Calculated properties

UNi4In [F-43m], Pb substituting for In, 1 in 4 by r2SCAN meta-GGA (remark: doubtful: it includes the strain energy of another functional's geometry) → ΔE_sub 0.33 eV
tetragonal Al₂CuRh₃ [No. 123], substitutional tin on the aluminum site, 1 in 8 by DFT (PBEsol) → ΔE_sub 1.33 eV